Simulation summary

tBuCOOH adsorbed on hydroxylated anatase TiO2(001), with 4.7 terminal OH per nm², coverage 0.78 per nm², intact / RPBE-D3//r2SCAN+rVV10 (remark: not checked against measurements; the real surface's reconstruction is left out) / E$_{ad}$ (negative values indicate attraction to the surface): -0.86 eV